crystal	case	method	remark	0/-1 CTL referenced to the 4H-SiC VBM [eV]
Ti on Si's site near the interface of nitrided SiO2 on the polar faces of 4H-SiC	3.1 Å into 4H-SiC from interface 1, Si face (0001) of 4H-SiC against nitrided SiO2	HISS	one site in one model	2.80